DFT results

Ti3Mo2Co (P4/mmm) | MACE-MPA-0 (machine-learned potential) | bulk modulus B0: 148 GPa
Ti4InGeN2 (P-6m2) | PET-OMAD-S (machine-learned potential) | bulk modulus B0: 149 GPa